DFT results

| formula | case | functional | result |
|---|---|---|---|
| reactant-side complex (gas-phase protolysis, Al(C2H5)(OH)2 + H2O → Al(OH)3 + C2H6) | spin multiplicity 1 | ωB97X-D3(BJ) | distance between the H and C atoms that become bonded in the reaction 3.83 Å; MBO(H–C) for the bond formed during the reaction 0.00 |
| TS for gas-phase protolytic ligand exchange between Al(CH3)3 and (CH3)2NNH2 forming Al(CH3N(CH3)NH)(CH3)2 with release of CH4 | on the singlet potential energy surface | ωB97X-D3(BJ) | distance between the H and C atoms of the bond being made 1.43 Å; Mayer bond order of the forming H-C bond 0.45 |